DFT results

We ran MACE-MPA-0 (machine-learned potential) on orthorhombic Ta2NbAu6Ga3 (space group Cmmm) (remark: doubtful: the cell is unstable against strain in DFT) and found that its shear modulus (Hill average) is 16.24 GPa, its Young's modulus (Hill average) is 46.65 GPa, its Poisson's ratio (Hill average) is 0.437, its longitudinal speed of sound in a polycrystal is 3.116 km/s, its transverse speed of sound in a polycrystal is 1.045 km/s and its elastic Debye temperature is 137.2 K.
When trigonal Cs3FCl2 (space group P-3m1) is calculated with PBEsol, the shear modulus (Hill average) is 7.22 GPa, the Young's modulus (Hill average) is 19.01 GPa, the elastic constant C11 is 24.23 GPa, the elastic constant C12 is 12.15 GPa and the elastic constant C13 is 14.35 GPa.
When Cu2CdTiS2Se2 (space group Fmm2) is calculated with PET-OMat-S+D3(BJ) (machine-learned potential), the shear modulus (Hill average) is 14.91 GPa, the Young's modulus (Hill average) is 41.91 GPa, the Poisson's ratio (Hill average) is 0.405, the longitudinal speed of sound in a polycrystal is 4.335 km/s, the transverse speed of sound in a polycrystal is 1.729 km/s and the elastic Debye temperature is 210.7 K.
When TlIn4Cl2Br3 (space group C2/m) is calculated with PET-MAD-S 1.6 (machine-learned potential), the shear modulus (Hill average) is 4.20 GPa, the Young's modulus (Hill average) is 11.71 GPa, the highest zone-centre vibration of the computed cell is 124.2 cm⁻¹, the Poisson's ratio (Hill average) is 0.394, the longitudinal speed of sound in a polycrystal is 2.269 km/s and the transverse speed of sound in a polycrystal is 0.948 km/s.